[r²SCAN with spin-orbit coupling] CsNaLu2Te4 (P6_3/mmc): signed inversion gap at the r2SCAN level (positive if normal, negative if inverted) = 2.03 eV
[r²SCAN with spin-orbit coupling] BiSbTe3 (P2/m): signed inversion gap at the r2SCAN level (positive if normal, negative if inverted) = -0.27 eV